DFT results

Al3PAsSb (Cm), (010) surface, 8.2 Å film
functional: MACE-MPA-0+D3(BJ) (machine-learned potential)
surface energy: 0.84 J/m²

wurtzite cadmium monosulfide(10-10) slab, 7.1 Å thick film
functional: MACE-MPA-0 (machine-learned potential)
surface energy: 0.29 J/m²

trigonal Sc2AlN3(10-10) slab (P-3m1), 8.0 Å thick film
functional: DFT-PBEsol
surface energy: 3.22 J/m²

RuCu (R-3m), (10-10) surface, 6.0 Å film
functional: DFT-PBE
remark: doubtful: it includes the strain energy of another functional's geometry
surface energy: 2.14 J/m²